Calculated properties

## clean tungsten (110) surface, reaction [C4H9S]* + HfCp2Cl2 → Cl* + [C4H9S]Hf(C5H5)2Cl (HfCp2Cl2 = dichlorobis(cyclopentadienyl)hafnium) at a full inhibitor layer of butanethiol (bound by BuSH → C4H9S* + ½ H2; 6.1 per nm²), surface cell area 1.48 nm², p = 10 Pa
transition-state theory on rev-vdW-DF2//r2SCAN+rVV10 results
remark: not checked against measurements; an inhibitor lifts off the surface, over an unknown barrier; from a constrained structure, not a true saddle; with estimated vibrations
Arrhenius activation energy of the reaction from the adsorbed state (250 °C): 6.19 eV
log10 of the rate constant of the reaction from the adsorbed state in s⁻¹ (250 °C): -47.6
log10 of the reaction probability per collision (250 °C): -63.1

## clean ruthenium (0001) surface, reaction [C6H8]H* + RuO4 → [C6H8]ORuO2(OH)* at a full inhibitor layer of 1-hexyne (bound by BuCCH → C6H9* + ½ H2; 6.3 per nm²), surface cell area 1.57 nm², p = 10 Pa
transition-state theory on optB88-vdW//r2SCAN+rVV10 results
remark: not checked against measurements; an unconfirmed saddle; its electronic state is in doubt; the adsorbed precursor is ionized, so this holds only at about one per cell; with estimated vibrations
Arrhenius activation energy of the reaction from the adsorbed state (250 °C): 1.17 eV
log10 of the rate constant of the reaction from the adsorbed state in s⁻¹ (250 °C): -0.4

## clean TiN(100) surface, reaction [C4H3S]* + Mo(CO)6 → [C4H3S]Mo(CO)5* + CO at a full inhibitor layer of thiophene (bound by thiophene → C4H3S* + ½ H2; 3.9 per nm²), surface cell area 1.78 nm², p = 10 Pa
transition-state theory on r2SCAN+rVV10 results
remark: not checked against measurements; its electronic state is in doubt; with estimated vibrations
Arrhenius activation energy of the reaction from the adsorbed state (250 °C): 1.16 eV
log10 of the prefactor of the reaction from the adsorbed state in s⁻¹ (250 °C): 10.6
log10 of the rate constant of the reaction from the adsorbed state in s⁻¹ (250 °C): -0.5

## AlN(0001), with NH2 on three in four of the top Al atoms and NH3 on the rest, carrying the product of N-H* + Ru(acac)3 → N-Ru(acac)2* + Hacac, reaction Ru(acac)2* + H2 → RuH(acac)* + Hacac, surface cell area 1.00 nm², p = 10 Pa
transition-state theory on HSE06-D3(BJ)//r2SCAN+rVV10 results
remark: not checked against measurements; a lower path may exist; the polar slab has an unscreened field; the precursor's own reaction is doubtful
Arrhenius activation energy of the reaction from the adsorbed state (250 °C): 0.96 eV
log10 of the rate constant of the reaction from the adsorbed state in s⁻¹ (250 °C): 1.1
log10 of the reverse rate constant in s⁻¹ (250 °C): 13.0
log10 of the reaction probability per collision (250 °C): -12.2

## amorphous SiO2 surface bearing 4.1 OH groups per nm², reaction C2F3O2* + H2 → CF3COOH + H* at a full inhibitor layer of CF3COOH (bound by CF3COOH + OH* → C2O2F3* + H2O; 3.4 per nm²), surface cell area 1.45 nm², p = 10 Pa
transition-state theory on HSE06-D3(BJ)//r2SCAN+rVV10 results
remark: r2SCAN+rVV10 missed its lab check on layers' densities and losses; one patch of a glass that a learned potential made; the slab has a lower form
Arrhenius activation energy of the reaction from the adsorbed state (250 °C): 1.86 eV
log10 of the rate constant of the reaction from the adsorbed state in s⁻¹ (250 °C): -8.4
log10 of the reverse rate constant in s⁻¹ (250 °C): 0.7
log10 of the reaction probability per collision (250 °C): -20.9

## β-Si3N4(0001) with 6.0 OH and 6.0 NH per nm², carrying the product of O-H* + Ru(acac)2(CO)2 → O-Ru(acac)(CO)2* + Hacac, reaction Ru(acac)(CO)2* + H2 → RuH(CO)2* + Hacac, 1.50 nm² cell, gas at 10 Pa
transition-state theory on r2SCAN+rVV10 results
remark: not checked against measurements; the precursor's own reaction is doubtful; the slab has a lower form
Arrhenius activation energy of the reaction from the adsorbed state (250 °C): 0.75 eV
log10 of the prefactor of the reaction from the adsorbed state in s⁻¹ (250 °C): 12.7
log10 of the rate constant of the reaction from the adsorbed state in s⁻¹ (250 °C): 5.5
log10 of the reverse rate constant in s⁻¹ (250 °C): 4.1
Arrhenius activation energy of desorption of the gaseous product (250 °C): 1.18 eV
log10 of the prefactor of desorption of the gaseous product in s⁻¹ (250 °C): 17.9

## (-111) facet of monoclinic HfO2 bearing 2.3 terminal and 6.9 bridging chlorine atoms per square nanometer, reaction Ru(tmm)(CO)3 → Ru(tmm)(CO)2* + CO (Ru(tmm)(CO)3 = tricarbonyl(trimethylenemethane)ruthenium), surface cell area 1.31 nm², p = 10 Pa
transition-state theory on rev-vdW-DF2//r2SCAN+rVV10 results
remark: this method missed its lab check on sticking probabilities; includes the strain of a crowded layer
Arrhenius activation energy of the reaction from the adsorbed state (250 °C): 1.83 eV
log10 of the rate constant of the reaction from the adsorbed state in s⁻¹ (250 °C): -3.5
log10 of the reverse rate constant in s⁻¹ (250 °C): 7.9
log10 of the reaction probability per collision (250 °C): -17.4

## hydroxylated ZrO2(-111) in the monoclinic phase, with 4.5 bridging OH/nm², reaction [C2H5O]* + MoCl5 → Cl* + [C2H5O]MoCl4 at a full inhibitor layer of ethanol (bound by EtOH + OH* → C2H5O* + H2O; 4.5 per nm²), surface cell area 1.33 nm², p = 10 Pa
transition-state theory on r2SCAN+rVV10 results
remark: not checked against measurements; from a constrained structure, not a true saddle; the top may be a constrained point on the way into the layer; with estimated vibrations
Arrhenius activation energy of the reaction from the adsorbed state (400 °C): 0.11 eV
log10 of the prefactor of the reaction from the adsorbed state in s⁻¹ (400 °C): 12.0
log10 of the rate constant of the reaction from the adsorbed state in s⁻¹ (400 °C): 11.1
log10 of the reaction probability per collision (400 °C): -1.7